Calculated properties

At the HISS level, H_i near the interface of nitrided SiO2 with polar-face 4H-SiC (4.9 Å into the 4H-SiC from interface 1, the Si face, (0001), of 4H-SiC against nitrided SiO2, bonded to 1 C + 1 Si at charge +1, bonded to 2 Si at charge -1) (remark: one site in one model; shallow levels aren't counted; its depth differs with its charge) shows a favored charge state with the Fermi energy at the 4H-SiC VBM of 1 e and an equilibrium charge state at E_F = E_C in 4H-SiC of -1 e.